DFT results

At the r²SCAN+rVV10 level, ZnCd₃Se₄ (I4̄2m, tetragonal) (anion: Se) shows a ΔE_hydrolysis (to H₂Se) of 0.48 eV per H₂O.